First-principles data

Crystal	Symmetry	Method	Result
KLuFeS3	Cm	DFT (r2SCAN)	shortest Fe–S bond length 2.27 Å; shortest Lu–S bond length 2.63 Å; shortest K–S bond length 3.16 Å
YCoSn	P-62m	DFT (r2SCAN)	formation energy from the elements -0.43 eV per atom